Formula, Symmetry, Functional, Result
ScMg5Pd6, P2/m, r2SCAN meta-GGA, distance between the nearest magnesium and palladium atoms 2.74 Å; distance between the nearest scandium and palladium atoms 2.75 Å
Y8P3OSe4, "R-3m, #166", r2SCAN meta-GGA, optical reflectivity R at 450 nm 21 %; optical reflectivity R at 550 nm 14 %; optical reflectivity R at 633 nm 36 %; optical reflectivity R at 650 nm 41 %